- AlIn2N2P in P3m1: TPSS density of states within about 0.2 eV of the Fermi level 0.131 states/eV per atom